DFT results

Within r²SCAN, hexagonal Ba₅Al₅P (P6̄m2, hexagonal) is found to have an avg. Bader vol. (Ba) of 30.4 Å³, an avg. Bader vol. (Al) of 27.2 Å³ and an avg. Bader vol. (P) of 49.2 Å³.
Within r2SCAN+rVV10, monoclinic C₃H₉ClN₂O₂ (P2₁, monoclinic) is found to have an avg. Bader vol. (C) of 6.2 Å³, an avg. Bader vol. (H) of 3.9 Å³, an avg. Bader vol. (O) of 17.2 Å³, an avg. Bader vol. (N) of 14.5 Å³ and an avg. Bader vol. (Cl) of 34.7 Å³.
monoclinic Na₂Al₂SnS₆ (C2/m, monoclinic) was studied in r²SCAN, where its avg. Bader vol. (Na) equals 9.5 Å³, its avg. Bader vol. (Al) equals 4.7 Å³, its avg. Bader vol. (Sn) equals 14.0 Å³ and its avg. Bader vol. (S) equals 30.1 Å³.
Within r²SCAN, cubic ZrIrCu₄ (F4̄3m, cubic) is found to have an avg. Bader vol. (Zr) of 12.6 Å³, an avg. Bader vol. (Ir) of 20.6 Å³ and an avg. Bader vol. (Cu) of 11.5 Å³.